Simulation summary

Calculations on Ba2MgPt3Sn4 intermetallic (P-4m2, #115) with r2SCAN meta-GGA yield a colour CIELAB (L*) of 76, a colour CIELAB (a*) of 0.00, a colour CIELAB (b*) of 16 and a colour CIELAB (C*) of 16. Calculations on the cesium bismuth telluride Cs2BiTe3 (Cmcm, #63) with r2SCAN+rVV10 yield a colour CIELAB (L*) of 60, a colour CIELAB (a*) of 16, a colour CIELAB (b*) of -6 and a colour CIELAB (C*) of 17. With r2SCAN meta-GGA, we obtain for the titanium iron boride Ti2FeB2 (Cmmm, #65) a colour CIELAB (L*) of 76, a colour CIELAB (a*) of 1, a colour CIELAB (b*) of -1 and a colour CIELAB (C*) of 1. With r2SCAN+rVV10, we obtain for BaAgZnBi2 intermetallic (I-4m2, #119) a colour CIELAB (L*) of 74, a colour CIELAB (a*) of -1, a colour CIELAB (b*) of -6 and a colour CIELAB (C*) of 6. Calculations on SrCu4Zn9 intermetallic (I4/mcm, #140) with r2SCAN meta-GGA yield a colour CIELAB (L*) of 83, a colour CIELAB (a*) of 1, a colour CIELAB (b*) of 0.00 and a colour CIELAB (C*) of 1. Calculations on CaLa2Cu2Al7 intermetallic (R-3m, #166) with r2SCAN meta-GGA yield a colour CIELAB (L*) of 84, a colour CIELAB (a*) of 0.00, a colour CIELAB (b*) of 0.00 and a colour CIELAB (C*) of 0.00. With r2SCAN+rVV10, we obtain for CaInSe2 (P4/mmm) a colour CIELAB (L*) of 53, a colour CIELAB (a*) of -5, a colour CIELAB (b*) of -20 and a colour CIELAB (C*) of 21. Calculations on the strontium palladium silicide Sr2Pd4Si3 (Cmce, #64) with r2SCAN meta-GGA yield a colour CIELAB (L*) of 78, a colour CIELAB (a*) of 3, a colour CIELAB (b*) of 10 and a colour CIELAB (C*) of 10. Calculations on Ca2Mg6Sn3 (P-62m) with r2SCAN meta-GGA yield a colour CIELAB (L*) of 79, a colour CIELAB (a*) of 0.00, a colour CIELAB (b*) of -6 and a colour CIELAB (C*) of 6. With r2SCAN meta-GGA, we obtain for TiNbPd4 (Pmmm) a colour CIELAB (L*) of 76, a colour CIELAB (a*) of 1, a colour CIELAB (b*) of -2 and a colour CIELAB (C*) of 2. With r2SCAN meta-GGA, we obtain for Sc2RuRh (Fm-3m) a colour CIELAB (L*) of 70, a colour CIELAB (a*) of 5, a colour CIELAB (b*) of 5 and a colour CIELAB (C*) of 7. With r2SCAN meta-GGA, we obtain for Mg4Hf intermetallic (I4/mmm, #139) a colour CIELAB (L*) of 89, a colour CIELAB (a*) of -6, a colour CIELAB (b*) of -2 and a colour CIELAB (C*) of 6. Calculations on Hf4IrPd intermetallic (P4/mcc, #124) with r2SCAN meta-GGA yield a colour CIELAB (L*) of 78, a colour CIELAB (a*) of 2, a colour CIELAB (b*) of 3 and a colour CIELAB (C*) of 3. With r2SCAN+rVV10, we obtain for the strontium rhodium silicide Sr2RhSi (R3m, #160) a colour CIELAB (L*) of 76, a colour CIELAB (a*) of 15, a colour CIELAB (b*) of 0.00 and a colour CIELAB (C*) of 15. Calculations on YPd2Al2 (P4/nmm) with r2SCAN meta-GGA yield a colour CIELAB (L*) of 83, a colour CIELAB (a*) of 3, a colour CIELAB (b*) of 17 and a colour CIELAB (C*) of 17. Calculations on HfPt7 intermetallic (I4/mmm, #139) with r2SCAN meta-GGA yield a colour CIELAB (L*) of 85, a colour CIELAB (a*) of -3, a colour CIELAB (b*) of 10 and a colour CIELAB (C*) of 11. With r2SCAN meta-GGA, we obtain for VCrCoIr intermetallic (Pmmm, #47) a colour CIELAB (L*) of 83, a colour CIELAB (a*) of 0.00, a colour CIELAB (b*) of 1 and a colour CIELAB (C*) of 1. With r2SCAN meta-GGA, we obtain for T2-phase Ta5GeB2 a colour CIELAB (L*) of 76, a colour CIELAB (a*) of 1, a colour CIELAB (b*) of 3 and a colour CIELAB (C*) of 3. Calculations on Y3TiPt12 intermetallic (P4/mmm, #123) with r2SCAN meta-GGA yield a colour CIELAB (L*) of 81, a colour CIELAB (a*) of 1, a colour CIELAB (b*) of -5 and a colour CIELAB (C*) of 5. Calculations on the thallium tungsten oxide Tl3WO7 (Cmcm, #63) with r2SCAN meta-GGA yield a colour CIELAB (L*) of 54, a colour CIELAB (a*) of -2, a colour CIELAB (b*) of -6 and a colour CIELAB (C*) of 6. With r2SCAN meta-GGA, we obtain for the lanthanum hafnium germanide LaHfGe (I4/mmm, #139) a colour CIELAB (L*) of 73, a colour CIELAB (a*) of 1, a colour CIELAB (b*) of 4 and a colour CIELAB (C*) of 4. Calculations on PdAg6Au5 intermetallic (Immm, #71) with r2SCAN meta-GGA yield a colour CIELAB (L*) of 86, a colour CIELAB (a*) of 1, a colour CIELAB (b*) of 18 and a colour CIELAB (C*) of 18. Calculations on Ca2FeZnN (P4/mmm) with r2SCAN meta-GGA yield a colour CIELAB (L*) of 73, a colour CIELAB (a*) of -3, a colour CIELAB (b*) of 5 and a colour CIELAB (C*) of 6. With r2SCAN meta-GGA, we obtain for the yttrium iridium silicide YIrSi (P21/c, #14) a colour CIELAB (L*) of 75, a colour CIELAB (a*) of 2, a colour CIELAB (b*) of 2 and a colour CIELAB (C*) of 3.